First-principles data

rev-vdW-DF2 predicts that the band of the antisymmetric Si-N stretch of NH bonded to two Si (one mode per cell) at the reacting site after the step N-H* + HfBr4 → N-HfBr3* + HBr on (0001) surface of β-Si₃N₄ bearing 6.0 NH₂ and 6.0 NH per square nanometer (A_cell = 1.5 nm²) (remark: the product may have lower forms) has a mean bond length ⟨r⟩ of the stretching bonds of 1.713 Å. rev-vdW-DF2 gives the band of the C-O stretch of CO bonded to W (mixed with the C-O stretch of CO bonded to Ru; the lower in wavenumber of 2 such; one mode per cell) at the reacting site after the step W(CO)5* → W(CO)4* + CO* (earlier: W(CO)6 dissociates at its bond to CO) on pristine Ru(0001) (A_cell = 1.0 nm²) (remark: the product may have lower forms) a mean bond length ⟨r⟩ of the stretching bonds of 1.154 Å. r²SCAN+rVV10 gives the band of the Si-Si stretch of SiH bonded to two Cl and Si (mixed with the motion of the slab's own bonds; symmetric Si-Cl stretch of Cl bonded to Si; one mode per cell) at the reacting site after the step SiHCl3(g) → SiHCl2* + Cl* (at two neighbouring top atoms (bare Si and bare Si)) on H-terminated Si(111) (apart from the reaction site) (A_cell = 1.2 nm²) (remark: the product may have lower forms) a mean bond length ⟨r⟩ of the stretching bonds of 2.347 Å and a bond-parallel Cartesian force constant k∥ between the two bonded atoms of 8.8 eV/Å². DFT (PBEsol) predicts that the band of the symmetric Ru-C stretch of CH bonded to two C and Ru (one mode per cell) at the reacting site before the step O-Ru(C5H5)* + H2O → O-Ru(OH)* + CpH (earlier: RuCp2 binds at O-H and loses Cp as CpH) on hydroxylated (101) face of α-cristobalite SiO₂ with 4.9 OH nm⁻² present as single silanols (A_cell = 1.6 nm²) has a mean bond length ⟨r⟩ of the stretching bonds of 2.103 Å.